First-principles data

r²SCAN run on amorphous indium gallium zinc oxide with an atomic ratio of In:Ga:Zn = 2:1:2, In atom (bonded to 5 O; 2.91 Å from the defect) at an O vacancy (charge 0; the missing O was bonded to 1 In, 1 Ga and 1 Zn; nearest metals Ga at 1.7 Å, Zn at 1.8 Å, Zn at 2.6 Å, In at 2.9 Å and Ga at 3.7 Å) (remark: such values missed their lab check, which had only other elements; a learned potential made the glass) finished: ¹¹⁵In nuclear quadrupole coupling constant (C_Q) = 210 MHz, EFG tensor asymmetry = 0.19
rev-vdW-DF2 run on AbbA/BaC-stacked SnSSe over GaSe (S, Sn and Se planes from the bottom up), registry given bottom first, anions in caps, strained to a shared lattice constant a (remark: not checked against measurements; sensitive to the choice of valence shells) finished: vertical distance between the nearest atomic planes of adjacent layers = 3.072 Å
r²SCAN run on an N vacancy near the interface of amorphous Al2O3 on amorphous Si3N4, 3.1 Å into the amorphous Si3N4 from interface 2, at a site bonded to 3 Si (remark: one site in one model; shallow levels aren't counted) finished: stable charge state at the VBM of amorphous Si3N4 = 1 e, stable charge state with the Fermi level at the conduction band minimum of a-Si3N4 = -1 e
r²SCAN on HSE06 geometries run on 4H-silicon carbide in P63mc, #186, antisite carbon on the silicon sublattice paired with antisite carbon on the silicon sublattice (C_Si–C_Si), 4H polytype, charge +1, spin 1/2, on the quasi-cubic site of Si and the quasi-cubic site of Si, about C1 symmetry, nucleus: C with 1 C at 1.66 Å and 3 Si at 1.92 to 1.94 Å, 2.51 Å from the atom with the most spin (remark: in a test radical the isotropic part was over 25% off the all-electron value) finished: isotropic ¹³C hyperfine coupling constant = 56.0 MHz, anisotropic ¹³C HFC A_aniso (A∥ = A_iso + 2A_aniso) = 6.00 MHz